| formula | system | functional | remark | result |
|---|---|---|---|---|
| Mo(NH2)I/β-Mo2N(001) (mixed Mo/N termination) | - | optB88-vdW//rev-vdW-DF2 | the same calculation in rev-vdW-DF2 missed its lab check; the program warned about an electronic state | formation energy w.r.t. Mo(s) + HI(g) + NH3(g) + H2(g) -2.50 eV |
| Ti(cyclo[CCHCHCHCH]) adsorbed on Si-terminated C49-TiSi2(021) (axes a < c < b) | - | RPBE//rev-vdW-DF2 | the same calculation in rev-vdW-DF2 missed its lab check | energy of formation from Ti(s), CH4(g) and H2(g) 5.12 eV |
| SiN(CH3)2/Mo(111) | - | r²SCAN+rVV10//rev-vdW-DF2 | the same calculation in rev-vdW-DF2 missed its lab check | ΔE_f [CH4(g)/NH3(g)/SiH4(g)/H2(g) reference] -0.97 eV |
| interstitial oxygen in amorphous InGaZnO4 quenched at 3 K/ps | at a site where it rests at charge 0 as a peroxide ion, with O bonded to Ga at 1.89 Å, In at 2.19 Å, and O bonded to Zn at 1.96 Å, In at 2.25 Å, Ga at 2.33 Å, Fermi level at the conduction band minimum, against ½O2 | HISS | a learned potential made the glass; not checked against measurements, and a related check on crystals missed; one site in one model | defect formation energy E^f[X^q] for q = 0 0.91 eV; defect formation energy E^f[X^q] for q = -2 -2.34 eV |